{"formula": "Zr5Al3B", "sg": "P63/mcm", "case": "compare: mixture", "xc": "PBE", "equilibrium volume V0 (GGA-PBE) [Å³ per atom]": 18.93, "ΔEf (PBE) [eV per atom]": -0.483}
{"formula": "HgTa2O6", "sg": "P-31m", "xc": "HSE06", "calculated bandgap energy [eV]": 3.60}
{"formula": "EuMg2F6", "sg": "Fm-3m", "xc": "r2SCAN", "heat of formation [eV per atom]": -3.85}
{"formula": "KAgC2", "sg": "P4/mmm", "xc": "r2SCAN", "average volume per atom [Å³ per atom]": 23.9}